Calculated properties

[r²SCAN] YSeO3F in P21/m: formation energy from the elements = -2.58 eV/atom
[HISS] Ba2PdCu in R3m: average volume per atom = 38.3 Å³/atom
[vdW-DF2] VRuIrPt in Pmmm (remark: without LO-TO splitting): maximum zone-center phonon frequency (no LO-TO splitting) = 196 1/cm
[PET-OMat-S (machine-learned potential)] cadmium telluride (remark: doubtful): mean phonon thermal conductivity κ_ph at a temperature of 300 K = 5.793 W/mK, average κ_L at room temperature (isotopically pure) = 5.897 W/mK; vs experimental value: thermal conductivity = 5.85 W/(m K) (sphalerite, 300 K)
[rev-vdW-DF2] YScIn2N4 in Pmm2, ε = -3% along [001], all other strain components zero: computed VBM–CBM gap = 1.60 eV
[vdW-DF-cx] Be2ZnCdSe4 in Pm (remark: doubtful: it includes the strain energy of another functional's geometry): formation energy from the elements = -0.68 eV/atom
[PET-MAD-S 1.6 (machine-learned potential)] LuB2C2 in I4/mcm: bulk modulus B_0 = 164 GPa
[SevenNet-l3i5 (machine-learned potential)] Sc6O in P-31m, uniaxially strained by -3% along [0001]: lowest zone-center optical phonon frequency (negative if imaginary) = 134.3 1/cm
[PET-MAD-S 1.6 (machine-learned potential)] Cd3SeTe2 in Pmm2: formation energy from the elements = -0.63 eV/atom
[LAK] AuInTe2 in R3m: D(E) averaged from about 0.2 eV below to about 0.2 eV above E_F = 0.196 states/eV per atom, Fermi velocity averaged over the Fermi surface = 4.146 10⁵ m/s
[GGA-PBEsol] PbSi6C7 in R3m (remark: without LO-TO splitting): maximum zone-center phonon frequency (no LO-TO splitting) = 937 1/cm
[GGA-PBEsol] BaSr3Cl8 in Pm-3m: hole effective mass (harmonic mean over directions) = 1.041 m0, arithmetic mean of the Voigt and Reuss shear moduli = 14.10 GPa, Young's modulus (Voigt–Reuss–Hill average) = 37.53 GPa, max. Γ phonon freq. (computed cell) = 207.8 1/cm, ΔE_mix vs. Fm-3m SrCl2 and Fm-3m BaCl2 = 5.461 meV atom⁻¹, Poisson's ratio (Voigt–Reuss–Hill average) = 0.331
[GGA-PBEsol] LaScTe in P4/nmm (remark: without LO-TO splitting): maximum zone-center phonon frequency (no LO-TO splitting) = 242 1/cm
[r²SCAN+D3(BJ)-ATM] Ti3RuAg4 in P4/mmm: magnetic moment = 0.09 μB/atom
[SevenNet-l3i5 (machine-learned potential)] RuNiCu4 in P4/mmm: stiffness matrix element C44 = 89.04 GPa, Poisson's ratio (Voigt–Reuss–Hill average) = 0.380, polycrystalline longitudinal elastic wave velocity v_l = 5.152 km/s, transverse elastic wave velocity in the polycrystal = 2.267 km/s, θ_D from the mean sound velocity = 333.1 K
[DFT-LDA] BaCd2 in P6/mmm (remark: doubtful): Fermi velocity averaged over the Fermi surface = 5.080 10⁵ m/s
[LAK] CrB-type zirconium monosilicide (remark: doubtful): Fermi velocity averaged over the Fermi surface = 5.061 10⁵ m/s
[PBEsol+SOC] InSnSb2 in R-3m: Fermi velocity averaged over the Fermi surface = 9.395 10⁵ m/s
[PET-MAD-S 1.6 (machine-learned potential)] Li3Tl2Br5 in C2/m: average volume per atom = 27.9 Å³/atom
[AM05] AlScO3 in P21/m (remark: doubtful): hole effective mass (harmonic mean over directions) = 0.912 m0
[mBEEF] Ir2MnGa in P4/mmm, on the lattice of Ir2ZnGa: D(E) averaged from about 0.2 eV below to about 0.2 eV above E_F = 0.537 states/eV per atom, Fermi velocity averaged over the Fermi surface = 3.587 10⁵ m/s, spin polarization near the Fermi level = 82.87 %, largest on-site spin moment = 3.799 Bohr magnetons
[r²SCAN] AgZr3 in I4/mmm, on the lattice of MgZr3 (remark: without LO-TO splitting): maximum zone-center phonon frequency (no LO-TO splitting) = 171 1/cm
[vdW-DF3-opt1] Ga5N4 in R-3m: D(E) averaged from about 0.2 eV below to about 0.2 eV above E_F = 0.063 states/eV per atom
[PET-MAD-S 1.6 (machine-learned potential)] KZnHgAlS4 in C2: formation energy from the elements = -1.01 eV/atom